RPA@r2SCAN gives Ti2NiPtGe2 [P-4m2] an energy relative to the composition-weighted average of TiPtGe and TiNiGe in their F-43m forms of 15.62 meV per atom.
r2SCAN+rVV10 predicts that Ti4NiPt3Ge4 [P-43m] has an energy relative to the composition-weighted average of TiPtGe and TiNiGe in their F-43m forms of 14.65 meV per atom.